Within DFT-PBEsol, the band of the bend of CH bonded to two C and Ir (mixed with the Si-O stretch of OH bonded to Si; the 3rd highest in wavenumber of 5 such; one mode per cell) at the reacting site after the step O-H* + Ir(MeCp)(chd) → O-Ir(chd)* + MeCpH (chd = 1,3-cyclohexadiene) on alpha-cristobalite SiO2 (101) surface carrying 4.9 × 10¹⁴ single silanols/cm² (cell area 1.6 nm²) (remark: not checked against measurements; the product may have lower forms; rough, from few k-points) is found to have an infrared intensity (per cell, summed over both in-plane directions) of 20 km/mol.